DFT (PBEsol) predicts that Zr2Ag (space group I4/mmm) has an electronic density of states near the Fermi level (within about 0.2 eV) of 0.639 states/eV per atom and a mean Fermi velocity ⟨v_F⟩ of 4.195 10⁵ m/s.
DFT (PBEsol) predicts that Zr2HfMg (space group Pmm2, orthorhombic) (pressurized to 2 GPa) has an electronic density of states near the Fermi level (within about 0.2 eV) of 1.105 states/eV per atom.
PW91 gives MnCu3KS4 (space group P-43m, cubic) an electronic density of states near the Fermi level (within about 0.2 eV) of 0.612 states/eV per atom, a spin polarization near the Fermi level of 100 % and a highest spin moment of any atom of 2.566 Bohr magnetons.
DFT-LDA predicts that NiPt2IrSi4 (space group Pm, monoclinic) (-3% (100) biaxial strain) has an electronic density of states near the Fermi level (within about 0.2 eV) of 0.239 states/eV per atom, an energy relative to the unstrained structure of 27.48 meV atom⁻¹ and an average in-plane stress (tensile positive) of -10.82 GPa.
PBE+D2 predicts that CoNiSi4 (space group R-3m) (+1.5% uniaxial strain along [0001]) has an electronic density of states near the Fermi level (within about 0.2 eV) of 0.184 states/eV per atom.
r2SCAN meta-GGA predicts that B4N3Sb (space group Cm) has an electronic density of states near the Fermi level (within about 0.2 eV) of 0.203 states/eV per atom.
rSCAN gives PtRu (space group P4/mmm, tetragonal) (+1.6% (001) biaxial strain, out-of-plane dimension fixed) an electronic density of states near the Fermi level (within about 0.2 eV) of 1.401 states/eV per atom and a mean Fermi velocity ⟨v_F⟩ of 4.667 10⁵ m/s.
DFT (PBEsol) gives VTi3O6 (space group Pm, monoclinic) (-2% [010] uniaxial strain) an electronic density of states near the Fermi level (within about 0.2 eV) of 0.460 states/eV per atom, a highest spin moment of any atom of 0.076 Bohr magnetons, an energy relative to the unstrained structure of 3.904 meV atom⁻¹ and a uniaxial stress (tension positive) of -5.498 GPa.
DFT (PBEsol) predicts that strontium diazenide (space group I4/mmm, tetragonal) (with the lattice vectors of CaN2) has an electronic density of states near the Fermi level (within about 0.2 eV) of 0.409 states/eV per atom and a mean Fermi velocity ⟨v_F⟩ of 6.275 10⁵ m/s.
WC predicts that CaHg2Sb2 (space group I4/mmm) has an electronic density of states near the Fermi level (within about 0.2 eV) of 0.475 states/eV per atom.
SCAN gives Nb2Se3 (space group P21/m, monoclinic) (-1.5% (001) biaxial strain) an electronic density of states near the Fermi level (within about 0.2 eV) of 0.456 states/eV per atom.
DFT (PBEsol) predicts that NiCo2MnB4 (space group Pm, monoclinic) has an electronic density of states near the Fermi level (within about 0.2 eV) of 0.431 states/eV per atom, a spin polarization near the Fermi level of -23.08 % and a highest spin moment of any atom of 0.940 Bohr magnetons.
PW91+SOC gives an atomically thin sheet of germanium an electronic density of states near the Fermi level (within about 0.2 eV) of 0.152 states/eV per atom.
optB88-vdW gives Co2IrTi (space group P4/mmm, tetragonal) (+0.5% (110) biaxial strain) an electronic density of states near the Fermi level (within about 0.2 eV) of 1.122 states/eV per atom and a mean Fermi velocity ⟨v_F⟩ of 2.986 10⁵ m/s.
DFT (PBE) gives Co2CaCO (space group Fmmm, orthorhombic) (pressurized to 2 GPa) an electronic density of states near the Fermi level (within about 0.2 eV) of 0.487 states/eV per atom.
DFT (PBE) predicts that ordered W0.5Mo0.5O3 (space group P4/mmm, tetragonal) (pressurized to 10 GPa) (remark: doubtful) has an electronic density of states near the Fermi level (within about 0.2 eV) of 0.097 states/eV per atom.
DFT (PBE) predicts that AlIrMnTa (space group F-43m, cubic) (remark: doubtful) has an electronic density of states near the Fermi level (within about 0.2 eV) of 0.033 states/eV per atom.
DFT (PBEsol) predicts that VNbSe4 (space group Cmmm) has an electronic density of states near the Fermi level (within about 0.2 eV) of 0.726 states/eV per atom, a spin polarization near the Fermi level of 14.56 % and a highest spin moment of any atom of 0.347 Bohr magnetons.
DFT (PBE) predicts that TiCa3CAs2 (space group P-6m2, hexagonal) has an electronic density of states near the Fermi level (within about 0.2 eV) of 1.051 states/eV per atom.
DFT (PBEsol) gives an atomically thin sheet of Nb2InScS4Se4 (in-plane strain: +1%, biaxial) an electronic density of states near the Fermi level (within about 0.2 eV) of 0.173 states/eV per atom.
PBE+SOC gives ZrHf4C2N3 (space group Imm2, orthorhombic) (-0.5% (001) biaxial strain) an electronic density of states near the Fermi level (within about 0.2 eV) of 0.267 states/eV per atom.
DFT-LDA predicts that GaAu (space group Cmmm, orthorhombic) has an electronic density of states near the Fermi level (within about 0.2 eV) of 0.299 states/eV per atom.
rSCAN predicts that NbTiN2 (space group C2/m, monoclinic) (+1.5% [010] uniaxial strain) has an electronic density of states near the Fermi level (within about 0.2 eV) of 0.390 states/eV per atom, an energy relative to the unstrained structure of 2.418 meV atom⁻¹ and a uniaxial stress (tension positive) of 5.582 GPa.
AM05 predicts that TaNb4P5 (space group R-3m) (at 12 GPa) has an electronic density of states near the Fermi level (within about 0.2 eV) of 0.691 states/eV per atom.
LAK gives B2 AuMg (pressurized to 4 GPa) an electronic density of states near the Fermi level (within about 0.2 eV) of 0.255 states/eV per atom and a mean Fermi velocity ⟨v_F⟩ of 13.92 10⁵ m/s.
DFT (PBE) gives BiScNa2Sb (space group P4/nmm, tetragonal) (+2.4% (001) biaxial strain, out-of-plane dimension fixed) an electronic density of states near the Fermi level (within about 0.2 eV) of 0.840 states/eV per atom.
DFT (PBEsol) predicts that VHfC (space group P3m1, trigonal) (with the lattice vectors of TaVC) has an electronic density of states near the Fermi level (within about 0.2 eV) of 1.019 states/eV per atom and a mean Fermi velocity ⟨v_F⟩ of 2.506 10⁵ m/s.
DFT (PBEsol) gives CSi3 (space group P3m1, trigonal) (+1% [0001] uniaxial strain) an electronic density of states near the Fermi level (within about 0.2 eV) of 0.259 states/eV per atom, a mean Fermi velocity ⟨v_F⟩ of 5.934 10⁵ m/s, an energy relative to the unstrained structure of 1.248 meV atom⁻¹ and a uniaxial stress (tension positive) of 2.056 GPa.
DFT-LDA gives Pd2CaSi2 (space group I4/mmm, tetragonal) (pressurized to 6 GPa) an electronic density of states near the Fermi level (within about 0.2 eV) of 0.528 states/eV per atom.
DFT-LDA predicts that HfZrNi2Si4 (space group Pm) (+3% biaxial strain in the (001) plane, other dimensions held) has an electronic density of states near the Fermi level (within about 0.2 eV) of 0.317 states/eV per atom and an average in-plane stress (tensile positive) of 10.24 GPa.
rev-vdW-DF2 gives VRu3O6 (space group R3, rhombohedral) (remark: doubtful) an electronic density of states near the Fermi level (within about 0.2 eV) of 0.691 states/eV per atom.
DFT-LDA gives Al4HgNi (space group R-3m, rhombohedral) an electronic density of states near the Fermi level (within about 0.2 eV) of 0.316 states/eV per atom.